Computed values

CCSD(T)//ωB97X-D3(BJ) run on gas-phase dissociation SbPhCl2 → SbCl2 + Ph (remark: not checked against measurements) finished: bond dissociation energy at 0 K = 2.97 eV
r2SCAN-D4//ωB97X-D3(BJ) run on gas-phase dissociation YCp2Br → YCp2 + Br (remark: not checked against measurements) finished: bond dissociation energy at 0 K = 4.91 eV
CCSD(T)//ωB97X-D3(BJ) run on gas-phase dissociation AsMe2(OSiMe3) → AsMe(OSiMe3) + CH3 (remark: not checked against measurements) finished: bond dissociation energy at 0 K = 2.73 eV
PBE0-D3(BJ)//ωB97X-D3(BJ) run on gas-phase dissociation Mo(vtms)(CO)4 → Mo(vtms)(CO)3 + CO, vtms: vinyltrimethylsilane (remark: not checked against measurements; a structure keeps a stray imaginary mode) finished: bond dissociation energy at 0 K = 1.36 eV
ωB97M-V//ωB97X-D3(BJ) run on gas-phase dissociation WCl5(thf) → WCl5 + THF, thf: tetrahydrofuran (remark: not checked against measurements) finished: bond dissociation energy at 0 K = 1.10 eV
B2GP-PLYP-D3(BJ)//ωB97X-D3(BJ) run on the gas-phase dissociation PtCl2(PMe3) → PtCl2 + PMe3 (remark: not checked against measurements) finished: bond dissociation energy at 0 K = 3.40 eV
PBE0-D3(BJ)//ωB97X-D3(BJ) run on gas-phase dissociation V(NtBu)H3 → V(NtBu)H2 + H (remark: not checked against measurements) finished: bond dissociation energy at 0 K = 2.14 eV
ωB97M-V//ωB97X-D3(BJ) run on gas-phase dissociation TeH(OtBu) → Te(OtBu) + H (remark: not checked against measurements) finished: bond dissociation energy at 0 K = 2.57 eV
CCSD(T)//ωB97X-D3(BJ) run on gas-phase dissociation VCl3(OEt) → VCl2(OEt) + Cl (remark: not checked against measurements; some of this molecule's thresholds have a large triples correction) finished: bond dissociation energy at 0 K = 3.28 eV
r2SCAN-D4//ωB97X-D3(BJ) run on the gas-phase dissociation WCl5(NMe3) → WCl5 + NMe3 (remark: not checked against measurements) finished: bond dissociation energy at 0 K = 1.00 eV
CCSD(T)//ωB97X-D3(BJ) run on gas-phase dissociation V(iPr)Cl3 → VCl3 + iPr (remark: not checked against measurements; some of this molecule's thresholds have a large triples correction) finished: bond dissociation energy at 0 K = 1.91 eV
PBE0-D3(BJ)//ωB97X-D3(BJ) run on the gas-phase dissociation BCpMe2 → BMe2 + Cp (remark: not checked against measurements) finished: bond dissociation energy at 0 K = 3.54 eV
PBE0-D3(BJ)//ωB97X-D3(BJ) run on gas-phase dissociation S(NMe2)2 → S(NMe2) + NMe2 (remark: not checked against measurements) finished: bond dissociation energy at 0 K = 1.96 eV
CCSD(T)//ωB97X-D3(BJ) run on gas-phase dissociation RuCpH(CO) → RuCp(CO) + H (remark: not checked against measurements; some of this molecule's thresholds have a large triples correction) finished: bond dissociation energy at 0 K = 3.06 eV
B2GP-PLYP-D3(BJ)//ωB97X-D3(BJ) run on gas-phase dissociation MnCp(CO)2(PH3) → Mn(CO)2(PH3) + Cp (remark: not checked against measurements; the double hybrid and the other functionals disagree; spin-contaminated) finished: bond dissociation energy at 0 K = 6.57 eV
r2SCAN-D4//ωB97X-D3(BJ) run on gas-phase dissociation VPhCl3 → VCl3 + Ph (remark: not checked against measurements) finished: bond dissociation energy at 0 K = 2.37 eV
ωB97M-V//ωB97X-D3(BJ) run on gas-phase dissociation Y(OH)(OEt)2 → Y(OEt)2 + OH (remark: not checked against measurements) finished: bond dissociation energy at 0 K = 5.32 eV
CCSD(T)//ωB97X-D3(BJ) run on gas-phase dissociation BMe3(NMe3) → BMe3 + NMe3 (remark: not checked against measurements) finished: bond dissociation energy at 0 K = 0.77 eV